Calculated properties

aqueous-phase scission of the gallium–nitrogen bond in GaCl₂(H₂O)-NHGa(OH)₂(H₂O) (a molecular model for GaN) by the OH⁻ ion, 1 M etchant, +3 explicit H2O, hydrolytic cleavage
functional: r²SCAN-D4/SMD//B3LYP-D4
remark: this method missed its lab check; the change with temperature is unreliable; the metal has fewer neighbors than in many solids, so may react far more easily than its film; the metal may hold too few waters; ωB97M-V's barriers on metals are below measured ones; forms with a further bridge, which can be much lower, were left out
log10 k (Eyring, per bond, k in s⁻¹, 80 °C, 1 M etchant): 4.1

ordered Mg₀.₁₂₅Zn₀.₈₇₅Se [No. 216], Y_Zn defect, alloy with ordered site occupancy, 4b crystallographic site with 4 adjacent selenium atoms, 2.47 Å away on average
functional: HSE06 + a hydrogenic model with r²SCAN's band mass
remark: the host's gap may be too narrow; this method missed its lab check
(+/0) thermodynamic transition level above the valence band edge: 2.47 eV
donor ionization energy (+/0): 0.02 eV